{"compound": "AuAl", "space_group": "P2_1/m, #11", "system": "averaged over orientations, single crystal with fully diffuse surfaces", "method": "r2SCAN + a Boltzmann size-effect model", "remark": "not checked against measurements; its bulk resistivity comes from a calculation that missed its lab check", "film resistivity ρ at t = 5 nm, T = 295 K [uOhm cm]": 29.2, "film resistivity ρ at t = 10 nm, T = 295 K [uOhm cm]": 21.5, "film resistivity ρ at t = 20 nm, T = 295 K [uOhm cm]": 17.5, "film resistivity ρ at t = 50 nm, T = 295 K [uOhm cm]": 15.0}
{"compound": "α-Al3Y", "system": "(10-10) top surface, current in that plane and perpendicular to [0001], single crystal with fully diffuse surfaces", "method": "r2SCAN + a Boltzmann size-effect model", "remark": "not checked against measurements; its bulk resistivity comes from a calculation that missed its lab check", "film resistivity ρ at t = 5 nm, T = 295 K [uOhm cm]": 40.7, "film resistivity ρ at t = 10 nm, T = 295 K [uOhm cm]": 32.5, "film resistivity ρ at t = 20 nm, T = 295 K [uOhm cm]": 27.8}
{"compound": "Ru2Si", "space_group": "Pnma, #62", "system": "(001) top surface, current in that plane and perpendicular to [010], single crystal with fully diffuse surfaces", "method": "r2SCAN + a Boltzmann size-effect model", "remark": "not checked against measurements; its bulk resistivity comes from a calculation that missed its lab check", "film resistivity ρ at t = 5 nm, T = 295 K [uOhm cm]": 68.3, "film resistivity ρ at t = 10 nm, T = 295 K [uOhm cm]": 62.6, "film resistivity ρ at t = 20 nm, T = 295 K [uOhm cm]": 59.8}
{"compound": "Al3Ir", "space_group": "P6_3/mmc, #194", "system": "(10-10) top surface, current in that plane and perpendicular to [-12-10], single crystal with fully diffuse surfaces", "method": "r2SCAN + a Boltzmann size-effect model", "remark": "not checked against measurements; its bulk resistivity comes from a calculation that missed its lab check; the lattice has imaginary phonons at 295 K in one or more functionals", "film resistivity ρ at t = 5 nm, T = 295 K [uOhm cm]": 65.1, "film resistivity ρ at t = 10 nm, T = 295 K [uOhm cm]": 51.8, "film resistivity ρ at t = 20 nm, T = 295 K [uOhm cm]": 42.8}
{"compound": "Rh2As", "space_group": "Fm-3m", "system": "averaged over orientations, single crystal with fully diffuse surfaces", "method": "r2SCAN + a Boltzmann size-effect model", "remark": "not checked against measurements; its bulk resistivity comes from a calculation that missed its lab check", "film resistivity ρ at t = 5 nm, T = 295 K [uOhm cm]": 13.2, "film resistivity ρ at t = 10 nm, T = 295 K [uOhm cm]": 9.13, "film resistivity ρ at t = 20 nm, T = 295 K [uOhm cm]": 6.84, "film resistivity ρ at t = 50 nm, T = 295 K [uOhm cm]": 5.35}
{"compound": "Re2C", "space_group": "P6_3/mmc, #194", "system": "(10-11) top surface, current in that plane and perpendicular to [-12-10], single crystal with fully diffuse surfaces", "method": "r2SCAN + a Boltzmann size-effect model", "remark": "not checked against measurements; its bulk resistivity comes from a calculation that missed its lab check", "film resistivity ρ at t = 5 nm, T = 295 K [uOhm cm]": 10.2, "film resistivity ρ at t = 10 nm, T = 295 K [uOhm cm]": 7.53, "film resistivity ρ at t = 20 nm, T = 295 K [uOhm cm]": 6.10}
{"compound": "magnesium (Mg)", "space_group": "I4/mmm, #139", "system": "(110) top surface, current along [1-11], single crystal with fully diffuse surfaces", "method": "r2SCAN + a Boltzmann size-effect model", "remark": "in this method it relaxed into a higher symmetry; the lattice has imaginary phonons at 295 K in one or more functionals", "film resistivity ρ at t = 5 nm, T = 295 K [uOhm cm]": 10.1, "film resistivity ρ at t = 10 nm, T = 295 K [uOhm cm]": 7.15, "film resistivity ρ at t = 20 nm, T = 295 K [uOhm cm]": 5.36}
{"compound": "orthorhombic dinickel silicide", "system": "(011) top surface, current along [100], single crystal with fully diffuse surfaces", "method": "r2SCAN + a Boltzmann size-effect model", "remark": "not checked against measurements; its bulk resistivity comes from a calculation that missed its lab check", "film resistivity ρ at t = 5 nm, T = 295 K [uOhm cm]": 26.8, "film resistivity ρ at t = 10 nm, T = 295 K [uOhm cm]": 22.3, "film resistivity ρ at t = 20 nm, T = 295 K [uOhm cm]": 19.8}
{"compound": "theta-CuGa2", "space_group": "P4/mmm, #123", "system": "(101) top surface, current in that plane and perpendicular to [010], single crystal with fully diffuse surfaces", "method": "r2SCAN + a Boltzmann size-effect model", "remark": "not checked against measurements; its bulk resistivity comes from a calculation that missed its lab check", "film resistivity ρ at t = 5 nm, T = 295 K [uOhm cm]": 20.4, "film resistivity ρ at t = 10 nm, T = 295 K [uOhm cm]": 15.0, "film resistivity ρ at t = 20 nm, T = 295 K [uOhm cm]": 11.9}
{"compound": "face-centered cubic lithium", "system": "(001) top surface, current in that plane and perpendicular to [110], single crystal with fully diffuse surfaces", "method": "r2SCAN + a Boltzmann size-effect model", "film resistivity ρ at t = 5 nm, T = 295 K [uOhm cm]": 15.5, "film resistivity ρ at t = 10 nm, T = 295 K [uOhm cm]": 12.3, "film resistivity ρ at t = 20 nm, T = 295 K [uOhm cm]": 10.5}
{"compound": "CrB-type calcium monosilicide", "system": "(010) top surface, current in that plane and perpendicular to [001], single crystal with fully diffuse surfaces", "method": "r2SCAN + a Boltzmann size-effect model", "remark": "not checked against measurements; its bulk resistivity comes from a calculation that missed its lab check", "film resistivity ρ at t = 5 nm, T = 295 K [uOhm cm]": 55.9, "film resistivity ρ at t = 10 nm, T = 295 K [uOhm cm]": 47.7, "film resistivity ρ at t = 20 nm, T = 295 K [uOhm cm]": 43.5}
{"compound": "rutile-type iridium oxide", "system": "(101) top surface, current in that plane and perpendicular to [010], single crystal with fully diffuse surfaces", "method": "r2SCAN + a Boltzmann size-effect model", "remark": "not checked against measurements; its bulk resistivity comes from a calculation that missed its lab check", "film resistivity ρ at t = 5 nm, T = 295 K [uOhm cm]": 19.8, "film resistivity ρ at t = 10 nm, T = 295 K [uOhm cm]": 14.6, "film resistivity ρ at t = 20 nm, T = 295 K [uOhm cm]": 11.7}
{"compound": "tungsten aluminum boride (WAlB)", "space_group": "Cmcm, #63", "system": "(010) top surface, current in that plane and perpendicular to [001], single crystal with fully diffuse surfaces", "method": "r2SCAN + a Boltzmann size-effect model", "remark": "not checked against measurements; its bulk resistivity comes from a calculation that missed its lab check", "film resistivity ρ at t = 5 nm, T = 295 K [uOhm cm]": 18.3, "film resistivity ρ at t = 10 nm, T = 295 K [uOhm cm]": 15.0, "film resistivity ρ at t = 20 nm, T = 295 K [uOhm cm]": 13.2}
{"compound": "Ti2AlN", "space_group": "P6_3/mmc, #194", "system": "(11-20) top surface, current in that plane and perpendicular to [1-100], single crystal with fully diffuse surfaces", "method": "r2SCAN + a Boltzmann size-effect model", "remark": "not checked against measurements; its bulk resistivity comes from a calculation that missed its lab check", "film resistivity ρ at t = 5 nm, T = 295 K [uOhm cm]": 33.5, "film resistivity ρ at t = 10 nm, T = 295 K [uOhm cm]": 29.0, "film resistivity ρ at t = 20 nm, T = 295 K [uOhm cm]": 26.5}
{"compound": "Ti2AlC MAX phase", "system": "(11-20) top surface, current in that plane and perpendicular to [1-100], single crystal with fully diffuse surfaces", "method": "r2SCAN + a Boltzmann size-effect model", "remark": "not checked against measurements; its bulk resistivity comes from a calculation that missed its lab check", "film resistivity ρ at t = 5 nm, T = 295 K [uOhm cm]": 60.8, "film resistivity ρ at t = 10 nm, T = 295 K [uOhm cm]": 48.4, "film resistivity ρ at t = 20 nm, T = 295 K [uOhm cm]": 40.7}
{"compound": "L12 TaRh3", "system": "(001) top surface, current in that plane and perpendicular to [100], single crystal with fully diffuse surfaces", "method": "r2SCAN + a Boltzmann size-effect model", "remark": "not checked against measurements; its bulk resistivity comes from a calculation that missed its lab check", "film resistivity ρ at t = 5 nm, T = 295 K [uOhm cm]": 18.0, "film resistivity ρ at t = 10 nm, T = 295 K [uOhm cm]": 13.3, "film resistivity ρ at t = 20 nm, T = 295 K [uOhm cm]": 10.7}
{"compound": "hexagonal Laves phase ScOs2", "system": "averaged over orientations, single crystal with fully diffuse surfaces", "method": "r2SCAN + spin-orbit coupling + a Boltzmann size-effect model", "remark": "not checked against measurements; its bulk resistivity comes from a calculation that missed its lab check; the mean free path is too short for Boltzmann transport to be reliable", "film resistivity ρ at t = 5 nm, T = 295 K [uOhm cm]": 137, "film resistivity ρ at t = 10 nm, T = 295 K [uOhm cm]": 129, "film resistivity ρ at t = 20 nm, T = 295 K [uOhm cm]": 126, "film resistivity ρ at t = 50 nm, T = 295 K [uOhm cm]": 124}
{"compound": "LuNi2Ge2", "space_group": "I4/mmm, #139", "system": "(101) top surface, current along [010], single crystal with fully diffuse surfaces", "method": "r2SCAN + a Boltzmann size-effect model", "remark": "not checked against measurements; its bulk resistivity comes from a calculation that missed its lab check", "film resistivity ρ at t = 5 nm, T = 295 K [uOhm cm]": 44.9, "film resistivity ρ at t = 10 nm, T = 295 K [uOhm cm]": 37.4, "film resistivity ρ at t = 20 nm, T = 295 K [uOhm cm]": 33.7}
{"compound": "HfRuP", "space_group": "P-62m, #189", "system": "(10-11) top surface, current in that plane and perpendicular to [-12-10], single crystal with fully diffuse surfaces", "method": "PBEsol + a Boltzmann size-effect model", "remark": "not checked against measurements; its bulk resistivity comes from a calculation that missed its lab check; the lattice has imaginary phonons at 295 K in one or more functionals; the mean free path is too short for Boltzmann transport to be reliable", "film resistivity ρ at t = 5 nm, T = 295 K [uOhm cm]": 349, "film resistivity ρ at t = 10 nm, T = 295 K [uOhm cm]": 331, "film resistivity ρ at t = 20 nm, T = 295 K [uOhm cm]": 322}
{"compound": "ThCr2Si2-type ScCo2Si2", "system": "(110) top surface, current along [1-10], single crystal with fully diffuse surfaces", "method": "r2SCAN + a Boltzmann size-effect model", "remark": "not checked against measurements; its bulk resistivity comes from a calculation that missed its lab check", "film resistivity ρ at t = 5 nm, T = 295 K [uOhm cm]": 31.6, "film resistivity ρ at t = 10 nm, T = 295 K [uOhm cm]": 25.3, "film resistivity ρ at t = 20 nm, T = 295 K [uOhm cm]": 21.9}
{"compound": "MoPt2", "space_group": "Immm, #71", "system": "(011) top surface, current along [100], single crystal with fully diffuse surfaces", "method": "PBEsol + a Boltzmann size-effect model", "remark": "not checked against measurements; its bulk resistivity comes from a calculation that missed its lab check; the lattice has imaginary phonons at 295 K in one or more functionals", "film resistivity ρ at t = 5 nm, T = 295 K [uOhm cm]": 12.5, "film resistivity ρ at t = 10 nm, T = 295 K [uOhm cm]": 10.4, "film resistivity ρ at t = 20 nm, T = 295 K [uOhm cm]": 9.34}
{"compound": "MgZn2-type LuOs2", "system": "(11-20) top surface, current along [0001], single crystal with fully diffuse surfaces", "method": "r2SCAN + a Boltzmann size-effect model", "remark": "not checked against measurements; its bulk resistivity comes from a calculation that missed its lab check; the mean free path is too short for Boltzmann transport to be reliable", "film resistivity ρ at t = 5 nm, T = 295 K [uOhm cm]": 51.5, "film resistivity ρ at t = 10 nm, T = 295 K [uOhm cm]": 49.7, "film resistivity ρ at t = 20 nm, T = 295 K [uOhm cm]": 48.8}
{"compound": "V", "space_group": "Im-3m", "system": "(110) top surface, current in that plane and perpendicular to [1-11], single crystal with fully diffuse surfaces", "method": "r2SCAN + a Boltzmann size-effect model", "remark": "the mean free path is too short for Boltzmann transport to be reliable", "film resistivity ρ at t = 5 nm, T = 295 K [uOhm cm]": 32.8, "film resistivity ρ at t = 10 nm, T = 295 K [uOhm cm]": 31.1, "film resistivity ρ at t = 20 nm, T = 295 K [uOhm cm]": 30.2}
{"compound": "B2 osmium monosilicide", "system": "(001) top surface, current along [100], single crystal with fully diffuse surfaces", "method": "r2SCAN + a Boltzmann size-effect model", "remark": "not checked against measurements; its bulk resistivity comes from a calculation that missed its lab check", "film resistivity ρ at t = 5 nm, T = 295 K [uOhm cm]": 13.2, "film resistivity ρ at t = 10 nm, T = 295 K [uOhm cm]": 9.21, "film resistivity ρ at t = 20 nm, T = 295 K [uOhm cm]": 6.96}